Calculated properties

With rev-vdW-DF2, we obtain for the reaction AlHF* → AlH* + F* on Al-terminated NiAl(100) a d(Al–F) at the transition state for the bond being cleaved of 3.24 Å, a ν$_{imag}$ of the transition state (magnitude, slab frozen) of 94 cm-1 and a ZPE correction to the forward barrier of -0.03 eV.